Calculated properties

Compound, Symmetry, Functional, Remark, Total magnetic moment per atom [μB per atom]
Zr₃TaN₄, R-3m, DFT-r2SCAN, -, 0.00
BiCuVO₅, P2₁/c, r²SCAN+rVV10, the magnetic order is undecided, 0.12